- Mg2Sc2Cu3Zn in P-4m2: DFT (r2SCAN) formation energy -0.24 eV atom⁻¹
- HfMnRuRh in F-43m: PET-OMat-S (machine-learned potential) formation energy -0.47 eV atom⁻¹